Pd2AgGe4 (R-3m)
functional: DFT (r2SCAN)
mean Bader atomic volume of palladium: 18.2 Å^3
mean Bader atomic volume of silver: 19.7 Å^3
mean Bader atomic volume of germanium: 18.0 Å^3

Hf4Ni2AsP (Pm)
functional: DFT (r2SCAN)
mean Bader atomic volume of hafnium: 14.4 Å^3
mean Bader atomic volume of nickel: 17.3 Å^3
mean Bader atomic volume of arsenic: 20.9 Å^3
mean Bader atomic volume of phosphorus: 19.5 Å^3

Fe2RuGe (Pmmm)
functional: DFT (r2SCAN)
mean Bader atomic volume of iron: 11.1 Å^3
mean Bader atomic volume of ruthenium: 15.8 Å^3
mean Bader atomic volume of germanium: 13.2 Å^3

Cs2BaZnBi2 (Pmc2_1)
functional: r2SCAN+rVV10
mean Bader atomic volume of cesium: 41.1 Å^3
mean Bader atomic volume of barium: 31.0 Å^3
mean Bader atomic volume of zinc: 25.5 Å^3
mean Bader atomic volume of bismuth: 54.8 Å^3

K3La2HoTe6 (C2/m)
functional: r2SCAN+rVV10
mean Bader atomic volume of potassium: 22.5 Å^3
mean Bader atomic volume of lanthanum: 23.7 Å^3
mean Bader atomic volume of holmium: 17.8 Å^3
mean Bader atomic volume of tellurium: 52.1 Å^3

Cu2Te2O5Cl2 (P-4)
functional: r2SCAN+U
mean Bader atomic volume of copper: 11.2 Å^3
mean Bader atomic volume of tellurium: 18.7 Å^3
mean Bader atomic volume of chlorine: 30.0 Å^3
mean Bader atomic volume of oxygen: 13.4 Å^3

C7H9FN2O2 (P-1)
functional: r2SCAN+rVV10
mean Bader atomic volume of carbon: 7.7 Å^3
mean Bader atomic volume of hydrogen: 6.1 Å^3
mean Bader atomic volume of oxygen: 15.7 Å^3
mean Bader atomic volume of nitrogen: 14.1 Å^3
mean Bader atomic volume of fluorine: 15.6 Å^3

CaLa2Ag3 (P4/mmm)
functional: DFT (r2SCAN)
mean Bader atomic volume of calcium: 15.4 Å^3
mean Bader atomic volume of lanthanum: 24.8 Å^3
mean Bader atomic volume of silver: 32.1 Å^3

Sc2Zr2Zn (I4/mmm)
functional: DFT (r2SCAN)
mean Bader atomic volume of scandium: 13.7 Å^3
mean Bader atomic volume of zirconium: 27.4 Å^3
mean Bader atomic volume of zinc: 25.7 Å^3

K3PbIn3Br8 (R-3m)
functional: r2SCAN+rVV10
mean Bader atomic volume of potassium: 22.0 Å^3
mean Bader atomic volume of lead: 25.4 Å^3
mean Bader atomic volume of indium: 32.4 Å^3
mean Bader atomic volume of bromine: 42.8 Å^3

CaAu2Sn3 (C2/m)
functional: DFT (r2SCAN)
mean Bader atomic volume of calcium: 14.7 Å^3
mean Bader atomic volume of gold: 27.6 Å^3
mean Bader atomic volume of tin: 25.6 Å^3

LiV4OF11 (P1)
functional: r2SCAN+U
mean Bader atomic volume of lithium: 3.0 Å^3
mean Bader atomic volume of vanadium: 7.9 Å^3
mean Bader atomic volume of oxygen: 14.7 Å^3
mean Bader atomic volume of fluorine: 13.9 Å^3

Ba2InReO6 (Fm-3m)
functional: DFT (r2SCAN)
mean Bader atomic volume of barium: 21.7 Å^3
mean Bader atomic volume of indium: 10.8 Å^3
mean Bader atomic volume of rhenium: 10.1 Å^3
mean Bader atomic volume of oxygen: 12.6 Å^3

Ba5NiAu (C2/c)
functional: DFT (r2SCAN)
mean Bader atomic volume of barium: 48.9 Å^3
mean Bader atomic volume of nickel: 40.7 Å^3
mean Bader atomic volume of gold: 54.8 Å^3

Na2PuBr2Cl4 (C2/m)
functional: r2SCAN+U
mean Bader atomic volume of sodium: 10.5 Å^3
mean Bader atomic volume of plutonium: 18.4 Å^3
mean Bader atomic volume of bromine: 43.3 Å^3
mean Bader atomic volume of chlorine: 35.6 Å^3

ordered Mg0.5Zn0.5Te (R3m)
functional: r2SCAN+rVV10
mean Bader atomic volume of magnesium: 7.4 Å^3
mean Bader atomic volume of zinc: 17.4 Å^3
mean Bader atomic volume of tellurium: 49.0 Å^3

Sr4AlTaO8 (Cmmm)
functional: DFT (r2SCAN)
mean Bader atomic volume of strontium: 16.3 Å^3
mean Bader atomic volume of aluminum: 3.2 Å^3
mean Bader atomic volume of tantalum: 8.6 Å^3
mean Bader atomic volume of oxygen: 14.0 Å^3

In2CrZr2Se6 (C2/m)
functional: r2SCAN+rVV10
mean Bader atomic volume of indium: 27.2 Å^3
mean Bader atomic volume of chromium: 12.0 Å^3
mean Bader atomic volume of zirconium: 13.6 Å^3
mean Bader atomic volume of selenium: 31.2 Å^3

C14H20ClIrN2S (P-1)
functional: r2SCAN+rVV10
mean Bader atomic volume of nitrogen: 14.6 Å^3
mean Bader atomic volume of hydrogen: 6.4 Å^3
mean Bader atomic volume of iridium: 19.0 Å^3
mean Bader atomic volume of carbon: 8.6 Å^3
mean Bader atomic volume of sulfur: 24.2 Å^3
mean Bader atomic volume of chlorine: 30.4 Å^3

K2MnSi4O10 (P-1)
functional: r2SCAN+U
mean Bader atomic volume of potassium: 20.3 Å^3
mean Bader atomic volume of manganese: 12.2 Å^3
mean Bader atomic volume of silicon: 2.8 Å^3
mean Bader atomic volume of oxygen: 17.8 Å^3

CaMnBi2 (P4/nmm)
functional: r2SCAN+rVV10
mean Bader atomic volume of calcium: 15.5 Å^3
mean Bader atomic volume of manganese: 17.4 Å^3
mean Bader atomic volume of bismuth: 38.8 Å^3

CaYPd6 (P4/mmm)
functional: DFT (r2SCAN)
mean Bader atomic volume of calcium: 11.4 Å^3
mean Bader atomic volume of yttrium: 13.1 Å^3
mean Bader atomic volume of palladium: 18.8 Å^3

BaEu(OH)2Cl2 (P3m1)
functional: DFT (r2SCAN)
mean Bader atomic volume of barium: 25.9 Å^3
mean Bader atomic volume of europium: 20.8 Å^3
mean Bader atomic volume of oxygen: 18.7 Å^3
mean Bader atomic volume of hydrogen: 3.1 Å^3
mean Bader atomic volume of chlorine: 34.3 Å^3

Sc3Zr3PdTe2 (P-62m)
functional: DFT (r2SCAN)
mean Bader atomic volume of scandium: 12.3 Å^3
mean Bader atomic volume of zirconium: 21.3 Å^3
mean Bader atomic volume of palladium: 29.1 Å^3
mean Bader atomic volume of tellurium: 32.3 Å^3